{"compound": "C diffusion along the coincidence interface of Mo(110) with bcc Ta(110)", "system": "coincidence lattice with 9:8 surface cells, θ = 19.5°, ε(Ta) = 1.1%, 1.1%", "method": "DFT (PBEsol)", "remark": "the same calculation in r2SCAN missed its lab check; an idealized interface; metastable, as the host can rebuild around the defect; the defect probably lies lower away from the interface; an atom of the conductor has entered the other material", "migration barrier of the interstitial C (along [-111]) [eV]": 1.30, "migration barrier of the interstitial C (along [1-12]) [eV]": 1.30}